{"formula": "Cd4SSe2SnTe2", "sg": "C2/m, no. 12", "xc": "r2SCAN meta-GGA", "formation energy [eV/atom]": -0.5}
{"formula": "Ca2O6Sc3", "sg": "C2/m, no. 12", "xc": "r2SCAN meta-GGA", "formation energy [eV/atom]": -3.5}
{"formula": "Co4HfIn4Pt4Zr3", "sg": "P-43m, no. 215", "xc": "MACE-MPA-0 (machine-learned potential)", "formation energy [eV/atom]": -0.5}
{"formula": "GeSb2S4", "sg": "R3m", "xc": "revTPSS", "remark": "doubtful: it includes the strain energy of another functional's geometry", "formation energy [eV/atom]": -0.2}
{"formula": "As2HgP2Zn", "sg": "C2, no. 5", "case": "C2 site ordering, fraction of unlike pairs = 50%", "xc": "r2SCAN meta-GGA", "remark": "doubtful: it includes the strain energy of another functional's geometry", "formation energy [eV/atom]": 0.0}
{"formula": "Fe5In", "sg": "Cmmm, no. 65", "xc": "r2SCAN meta-GGA", "remark": "doubtful: it includes the strain energy of another functional's geometry", "formation energy [eV/atom]": 0.1}
{"formula": "Al3O2Sc9", "sg": "P-3m1, no. 164", "xc": "r2SCAN meta-GGA", "remark": "doubtful: it includes the strain energy of another functional's geometry", "formation energy [eV/atom]": -1.2}
{"formula": "HfTi5Ga2O2", "sg": "Amm2", "xc": "MACE-MPA-0 (machine-learned potential)", "formation energy [eV/atom]": -1.4}
{"formula": "IPbSbSe2", "sg": "C2/m, no. 12", "xc": "r2SCAN meta-GGA", "formation energy [eV/atom]": -0.5}
{"formula": "LaNaO6Ta2", "sg": "Fm-3m, no. 225", "xc": "optB88-vdW", "formation energy [eV/atom]": -3.2}
{"formula": "PdSe2", "sg": "C2/c, no. 15", "xc": "PET-OMAD-S (machine-learned potential)", "remark": "doubtful: it includes the strain energy of another functional's geometry", "formation energy [eV/atom]": -0.3}
{"formula": "S7Sn3TeZr", "sg": "Pm, no. 6", "xc": "r2SCAN+D3(BJ)", "formation energy [eV/atom]": -0.8}
{"formula": "In2Ni5Sn", "sg": "I4/mmm, no. 139", "xc": "PET-OMat-S (machine-learned potential)", "formation energy [eV/atom]": 0.0}
{"formula": "ScGaN2", "sg": "Cm", "xc": "DFT-LDA", "remark": "doubtful: it includes the strain energy of another functional's geometry", "formation energy [eV/atom]": -1.3}
{"formula": "Ni3Pt", "sg": "I4/mmm, no. 139", "case": "FM state", "xc": "GGA-PBEsol", "formation energy [eV/atom]": -0.1}
{"formula": "Co2Mo4NiRu", "sg": "Pmm2, no. 25", "xc": "r2SCAN meta-GGA", "formation energy [eV/atom]": 0.1}